## CaZn2AlSi (calcium zinc aluminum silicide), (100) slab, thickness ≈ 12 Å, indexed as {100} in the underlying tetragonal cell, Sr substituted for the outermost Ca
HSEsol+SOC results
E_vac − EF: 3.8 eV

## Sc3RhGaAl2Sn2, (010) slab, t_film ≈ 12 Å, surface ∥ parent {10-10}_hex, Hf replacing the outermost Sc
r²SCAN results
E_vac − EF: 3.9 eV